Calculated properties

When CHOH* on dmbd-precovered Ru(0001) (1.3 dmbd/nm²) (1.59 nm² cell, dmbd: 2,3-dimethylbutadiene) is calculated with RPBE//rev-vdW-DF2 (remark: the same calculation in rev-vdW-DF2 missed its lab check on clean surfaces; an adsorbed state may be short-lived; the clean surface's cell may differ in width), the coverage-induced change in adsorption energy from the clean surface (positive if weaker) is 0.11 eV.